Calculated properties

## bare β-Si3N4(0001), surface N atom (bonded to H and 2 Si; 0.4 Å below the adsorbate-free surface's top heavy atom; one of 3 alike) beside reacted SiMe4 (split into C4H9Si (on Si) and 3 × H (on N)), coverage 0.67 per nm²
r2SCAN on r2SCAN+rVV10 geometries results
remark: the surface is metastable, as it has a lower form; other products may be lower
Bader charge on N in the ground state: -1.97 e
q_Bader(N) with the core hole (hole charge included): -1.55 e

## bare Co(0001), N atom (in C5H16NSi2; bonded to H and 2 Si, and to Co of the surface) of reacted SiMe3(NHSiMe3) (split into C5H16NSi2 (on Co) and CH3 (on Co)), coverage 0.68 per nm²
r2SCAN on r2SCAN+rVV10 geometries results
remark: other products may be lower
Bader charge on N in the ground state: -1.86 e
q_Bader(N) with the core hole (hole charge included): -1.57 e
Bader electrons gained by the adsorbate upon core-hole creation (overestimates the charge transfer): 0.60

## bare In₀.₅Ga₀.₅As (110) substrate, N atom (bonded to 2 H and C, and to Ga of the surface) of intact adsorbed aniline, coverage = 0.69/nm2
r2SCAN on r2SCAN+rVV10 geometries results
remark: the alloy is an ordered stand-in
Bader charge on N in the ground state: -1.26 e
q_Bader(N) with the core hole (hole charge included): -1.28 e
Bader electrons gained by the adsorbate upon core-hole creation (overestimates the charge transfer): 0.28

## AlN, Y_{Al}–Ti_{Al}, charge +1, atom: N with 1 Ti at 1.88 Å, 2 Al at 1.89 Å and 1 Y at 2.20 Å, 1.9 Å from the defect
r²SCAN results
ground-state Bader charge of N: -1.98 e
shift in the QTAIM atomic charge of N from its value in the defect-free crystal: 0.42 e